Simulation summary

- monoclinic HfO2 in P2_1/c, no. 14: G0W0 with spin-orbit coupling calculated band gap 6.20 eV [measured: band gap 5.8 eV (monoclinic)]
- In2 S1 Te2 in Imm2, no. 44: r2SCAN+rVV10 calculated band gap 1.46 eV
- ordered Ga0.5Al0.5Cl2 in P2_1/c, no. 14: DFT-HSE06 calculated band gap 5.53 eV
- melilite-type Ho2Be2SiO7: DFT-HSE06 (remark: 4f levels left out) calculated band gap 6.90 eV
- corundum-type Mg4Ta2O9 in P-3c1, no. 165: G0W0 with spin-orbit coupling calculated band gap 6.88 eV
- Tm3CrO6 in R-3: DFT-r2SCAN (remark: 4f levels left out) calculated band gap 2.96 eV
- Se3 Tl2 in C2/c, no. 15: DFT-HSE06 calculated band gap 1.10 eV
- N18 W1 in P-3, no. 147: HSE06+D3 calculated band gap 2.83 eV
- Ga1 Sb1 Si2 in I-42d, no. 122: DFT-HSE06 calculated band gap 0.84 eV
- Ge3Te4 in C2/m: DFT-r2SCAN calculated band gap 0.00 eV
- O5 Ta1 V1 in Pnma, no. 62: G0W0 with spin-orbit coupling calculated band gap 3.98 eV
- Hg3 Se1 Te2 in Imm2, no. 44: DFT-HSE06 calculated band gap 0.00 eV
- Fe1 O6 Sb2 in P4_2/mnm, no. 136: DFT-HSE06 calculated band gap 0.46 eV
- trigonal ZrMo2O8 in P-31c, no. 163: r2SCAN+rVV10 calculated band gap 3.49 eV
- Ba2Mg(BO3)2 in R-3m: DFT-HSE06 calculated band gap 6.55 eV
- CaFe2O4-type CaGa2O4: DFT-HSE06 calculated band gap 5.16 eV
- Ga5As3Te3 in Pmm2: DFT-HSE06 calculated band gap 0.40 eV
- F7 Li1 V2 in C2/c, no. 15: DFT-r2SCAN calculated band gap 0.93 eV
- CuAs3 in Pmmn: DFT-r2SCAN calculated band gap 0.00 eV
- Bi1 Ho6 O12 in R-3, no. 148: DFT-r2SCAN (remark: 4f levels left out) calculated band gap 0.00 eV
- Al1 Cu2 In1 S1 Se3 in P1, no. 1: DFT-HSE06 calculated band gap 1.60 eV
- Be1 P1 Sb1 Si1 in Cc, no. 9: DFT-HSE06 calculated band gap 1.32 eV
- In5 S3 Sb3 in Pmm2, no. 25: r2SCAN+rVV10 calculated band gap 0.13 eV
- O6 Sn3 W1 in P1, no. 1: DD-r2SCANH with spin-orbit coupling calculated band gap 2.19 eV